First-principles data

* low-density amorphous InGaZnO4 (5.24 g/cm³), O atom (bonded to 1 In, 1 Ga and 1 Zn; 3.94 Å from the defect) at interstitial H (charge -1; as H on metal; nearest metals Ga at 1.6 Å, Zn at 1.7 Å, In at 3.3 Å, Ga at 3.4 Å and In at 3.4 Å): LAK on r2SCAN geometries (remark: such values missed their lab check; a learned potential made the glass; usually not the lowest form at this charge) NQCC C_Q for ¹⁷O 4.33 MHz